1. Ba2HPt2(10-10) surface in P-6m2: RPBE hydrogen adsorption energy calculated with the RPBE functional -0.04 eV, chlorine adsorption energy calculated with the RPBE functional -2.17 eV, RPBE adsorption energy difference E_ads(H) − E_ads(Cl) 2.13 eV